Ca2AuBi [Fm-3m] by r2SCAN+rVV10 -> shear modulus 28.1 GPa, Young's modulus 70.5 GPa, Poisson ratio 0.26, density 7.57 g/cm³, hydrostatic bulk modulus 48.3 GPa, universal anisotropy index 0.48
Y3Pt2Au [Cmmm] by DFT-r2SCAN -> states at the Fermi level 0.59 per eV per atom
LiAg5Cl8 [I-4] by DFT-r2SCAN -> resistivity times mean free path along worst axis 82.0 ×10⁻¹⁶ Ω m²
Ce2AcUO8 [Pmmm] by r2SCAN+U -> distance to the next valence band of its spin 1.04 eV
Zr6RhSb2 [P-62m] by DFT-r2SCAN -> shear modulus 67.5 GPa, Young's modulus 171 GPa, Poisson ratio 0.27, density 7.58 g/cm³, hydrostatic bulk modulus 123 GPa, universal anisotropy index 0.08
La2CoIr3As4 [P-4m2] by DFT-r2SCAN -> log moment slope with log volume 1.39, hydrostatic bulk modulus 145 GPa
Ta2VSe6 [C2/m] by r2SCAN+rVV10 -> electrons per atom (filled shells, Ta 5d) 3.7, electrons per atom (filled shells, V 3d) 3.8, band centre from the Fermi level (filled shells, V 3d) -1.58 eV, electrons per atom (filled shells, Se 4p) 4.4, band centre from the Fermi level (filled shells, Se 4p) -3.22 eV
FeRuRhGa [F-43m] by DFT-r2SCAN -> formation energy -0.41 eV per atom
In5Sn7 [Pmm2] by DFT-r2SCAN -> states at Fermi level with spin-orbit coupling 0.49 per eV per atom
SmHoNCl3 [C2/m] by r2SCAN+rVV10 -> mean electron effective mass 1.60 electron masses
molybdenum(III) fluoride [Pm-3m] by r2SCAN+U shifted to the HSE06 gap -> refractive index at long wavelengths 1.54, electronic permittivity 2.38, refractive index at 589 nm 1.56, Abbe number 34, onset of direct absorption at 1 per μm 5.02 eV, calculated onset above band gap 0.96 eV
BaTi4O6 [Pmm2] by r2SCAN+U -> distance to the next valence band of its spin 0.20 eV
Na3MnCr3O8 [R-3m] by r2SCAN+U -> mean Bader basin volume (Na) 7.8 Å³, mean Bader basin volume (Mn) 6.7 Å³, mean Bader basin volume (Cr) 7.8 Å³, mean Bader basin volume (O) 13.4 Å³
MnNiAs4 [P2/m] by DFT-r2SCAN -> resistivity times mean free path along worst axis 34.7 ×10⁻¹⁶ Ω m²
Y3Ru2Zn [P4/mmm] by DFT-r2SCAN -> bulk modulus 91 GPa
SrCuInS3 [Cmcm] by DFT-r2SCAN -> formation energy -1.17 eV per atom
Nb4CoNi [I422] by DFT-r2SCAN -> interband ε2 (3 eV) 20, interband ε2 (5 eV) 12
Ba2Au4In3Ga [P-4m2] by DFT-r2SCAN -> nearest neighbours (Au–Ga) 2.76 Å, nearest neighbours (Au–In) 2.76 Å, nearest neighbours (Ba–In) 3.64 Å
Ba3CrPu2O9 [P-3m1] by DFT-r2SCAN -> energy above hull 27 meV/atom, cohesive energy 5.88 eV/atom, density 8.03 g/cm³, formation energy with spin-orbit coupling -3.142 eV/atom
CaYGa3 [Cmcm] by DFT-r2SCAN -> states at the Fermi level per eV per atom of its element (Ca 3d) 0.35, states at the Fermi level per eV per atom of its element (Y 4d) 0.75, states at the Fermi level per eV per atom of its element (Ga 4s) 0.014, states at the Fermi level per eV per atom of its element (Ga 4p) 0.29
angelellite (Fe4O3(AsO4)2) by r2SCAN+U -> elastic constant (C44) 64.8 GPa, elastic constant (C55) 71.1 GPa, elastic constant (C66) 58.6 GPa, elastic constant (C14) 8.4 GPa, elastic constant (C15) -8.2 GPa, elastic constant (C16) -5.4 GPa
Sm3CoGaS7 [P63] by DFT-r2SCAN -> mean electron effective mass 8.90 electron masses
La2CuGe3 [Pmm2] by DFT-r2SCAN -> states at the Fermi level 0.46 per eV per atom
SrMg5Zn3 [Cmcm] by DFT-r2SCAN -> permittivity at 633 nm (ε1) -17, permittivity at 633 nm (ε2) 17